{"formula": "C on Ga's site with added H near the interface of Al2O3 on GaN(0001)", "case": "distance from interface 1 3.3 Å, within GaN, (0001) Ga-face in contact with Al₂O₃", "xc": "TASK", "remark": "one site in one model; one charge is only metastable; the passivant doesn't stay bonded at the defect; includes a wider rearrangement of the stack; involves a charge at which the stack's own anions bond to each other; the same calculation in HSE06 missed its lab check", "energy of the +5/+4 transition level relative to the valence-band edge of GaN [eV]": -0.98}
{"formula": "CaF2(111)", "case": "ligand transfer F* + HBr → Br* + HF, which hands Br to a top Ca atom (originally bonded to 7 F), 1.52 nm² cell", "xc": "r²SCAN+rVV10", "remark": "not checked against measurements", "energy of the most strongly bound state found relative to the separated reactants [eV]": -0.99, "ΔE (most strongly bound state found → separated products) [eV]": 0.72}
{"formula": "aqueous conversion of [MoO(H2PO4)(OH)2(H2O)2] (distorted octahedral, doublet, ligand bound by 1 phosphoryl O, protonated at phosphoryl O ×2) to [MoO(H2PO4)(OH)2(H2O)] (square pyramidal, doublet, ligand bound by 1 phosphoryl O, protonated at phosphoryl O ×2)", "case": "balanced by liquid water; ligand, in any protonation state: phosphate", "xc": "LC-ωPBE-D3(BJ)/SMD//B3LYP-D4 with no outer waters", "remark": "not checked against measurements", "standard ΔG at 25 °C [kJ/mol]": 1.6}
{"formula": "Rh-site Ag at the [11̄0] symmetric tilt Σ3 (111) grain boundary in CsCl-type RhAl", "case": "1 solute atom per 0.61 nm²", "xc": "RPBE", "remark": "not checked against measurements", "min E_seg vs. substitutional solute in bulk RhAl (E_seg < 0: segregation favored) [eV]": -1.22}
{"formula": "free-standing (100) slab of antipolar orthorhombic (Pbca) Hf₀.₅Zr₀.₅O₂ with 6 cation layers", "case": "hkl relative to a 10.0 Å × 5.2 Å × 5.1 Å cell, alternating Hf and Zr cation planes, each surface covered with 1 HCl per 27 Å² cell", "xc": "PBEsol on r²SCAN+rVV10 geometries", "remark": "not checked against measurements; the bare film is only metastable", "binding energy per adsorbed HCl relative to the pristine film (negative for favorable binding) [eV]": -1.929}
{"formula": "magnesium aluminate (MgAl₂O₄)", "sg": "Fd3̄m", "case": "mode I cleavage on (111), spinel structure, Mg/Al-terminated cut between atomic layers 0.58 Å apart", "xc": "r²SCAN", "remark": "on a k-mesh that may miss the band edges", "calculated band-gap energy at an unrelaxed cleavage opening of 1.4 Å [eV]": 0.39, "calculated band-gap energy at an unrelaxed cleavage opening of 1.9 Å [eV]": 0.00, "calculated band-gap energy at an unrelaxed cleavage opening of 2.6 Å [eV]": 0.00, "calculated band-gap energy at an unrelaxed cleavage opening of 3.6 Å [eV]": 0.00}
{"formula": "gaseous Ni(CO)2(PF3)", "case": "name: dicarbonyl(trifluorophosphine)nickel", "xc": "binary-encounter-Bethe (BEB) theory on G0W0 levels//ωB97X-D3(BJ)", "remark": "not checked against measurements", "total cross section for ionization by electron impact at 70 eV [Å²]": 15.1, "total cross section for ionization by electron impact at 100 eV [Å²]": 16.0, "total cross section for ionization by electron impact at 200 eV [Å²]": 14.6, "total cross section for ionization by electron impact at 500 eV [Å²]": 9.80, "total cross section for ionization by electron impact at 1000 eV [Å²]": 6.30}
{"formula": "dicobalt hexacarbonyl tert-butylacetylene adsorbed on bare Ti(0001)", "case": "coverage 0.84 per nm², intact", "xc": "vdW-DF2", "remark": "partly dissociated, with a bond stretched by over 18%; at best metastable, as a reacted form is lower in r2SCAN+rVV10", "min. d(Co–Ti), adsorbate Co to surface Ti [Å]": 2.56}
{"formula": "4H-SiC", "sg": "P63mc", "case": "Ti on C's site, 4H polytype, hexagonal (h) C site, charge +1, 1 unpaired electron, Ti relaxed off the site, like an interstitial beside a vacancy, no free-carrier scattering, averaged over directions", "xc": "HSE06 (partly with r²SCAN force constants) + T-matrix and Boltzmann transport", "remark": "the same calculation in r2SCAN missed its lab check on dopants that give free carriers; the defect's scattering is probably a little low; leaves out scattering by the defect's spin or reorientation; from a small supercell, whose images affect the defect strongly", "lattice thermal conductivity κL (300 K, 1e17 defects/cm³) [W m⁻¹ K⁻¹]": 469, "lattice thermal conductivity at room temperature for a defect concentration of 1 × 10¹⁸ cm⁻³ [W m⁻¹ K⁻¹]": 449, "lattice thermal conductivity (LTC) with 1 × 10^19 defects/cm^3 at room temperature [W m⁻¹ K⁻¹]": 342, "κL at room temperature with 1 × 10²⁰ defects/cm³ [W m⁻¹ K⁻¹]": 171}
{"formula": "low-density amorphous InGaZnO₄ (5.53 g/cm³)", "case": "O atom (of a hydroxyl; neighbours Ga at 1.92 Å (which has 5 O), Zn at 2.09 Å (4 O), Zn at 2.13 Å (4 O); H at 0.979 Å; 0.98 Å from the defect) at interstitial H (charge +1; as a hydroxyl; nearest metals Zn at 2.4 Å, Zn at 2.4 Å, Zn at 2.4 Å, Ga at 2.4 Å and In at 2.7 Å)", "xc": "r²SCAN with a full core hole", "remark": "such values missed their lab check; a learned potential made the glass", "O K-edge NEXAFS onset shift referenced to the same atom without the defect [eV]": 1.70, "centre-of-gravity shift of the O K-edge absorption spectrum with respect to the same atom in the defect-free cell [eV]": 0.73}
{"formula": "gaseous trifluoroacetic acid (CF3COOH)", "case": "F atom (bonded to C; one of 3 alike), isolated molecule", "xc": "all-electron r²SCAN ΔSCF on r²SCAN+rVV10 geometries", "ΔBE(F 1s) vs. F bonded to H in HF(g) [eV]": 0.27}
{"formula": "monoclinic hafnia", "sg": "P2₁/c", "case": "N–N complex (N_O–N_O), lowest-energy configuration for each charge state", "xc": "HSE", "remark": "the spin is unsure; the supercell may bias an open shell's anisotropy; not checked against measurements", "gradient of formation energy against tensile biaxial strain, (001) plane, charge +2, p-type limit (EF at VBM) [meV/%]": -43, "formation energy change per unit tensile strain under [100] uniaxial stress, q = +2, EF at the valence band maximum [meV/%]": 13}